First-principles data

Formula & Space group & Case & Method & Remark & Result \\
\hline
Cd4MgS5(11-20) slab & No. 160 & 6.2 Å film & HSE06 hybrid DFT & - & IP 6.5 eV \\
CdSe & Fm-3m & As substituting for Cd, 1 in 16 & r2SCAN meta-GGA & - & average DOS within approximately ±0.4 eV of the Fermi level 0.099 states/eV per atom \\
Zr4C2SbAs & No. 187 & neutral O interstitial defect (O_i), 32-atom cell, from the pure elements & GGA-PBEsol & - & defect formation energy -1.9 eV \\
NbTaPtTe6 & No. 8 & - & r²SCAN+rVV10 & - & K_0 33 GPa \\
hexagonal Ga2S3 & - & Te incorporated on the S sublattice (TeS) (site 3 of 3), 1 in 18 & r2SCAN meta-GGA & - & substitutional energy 1.1 eV \\
Li2SiS3 & No. 9 & - & B3LYP & - & computed VBM–CBM gap 4.8 eV \\
Ba6S5Te & No. 12 & Bi incorporated on the Te sublattice (BiTe), 1 in 4 & r²SCAN+D3(BJ)-ATM & - & net spin magnetic moment per cell 1 μ_B; maximum spin magnetic moment on a single atom 0.565 μ_B \\
Y8GeAs3Te3 & No. 166 & neutral C interstitial defect (C_i), 30-atom cell, from the pure elements & HSE06 hybrid DFT & doubtful: it includes the strain energy of another functional's geometry & defect formation energy -0.2 eV \\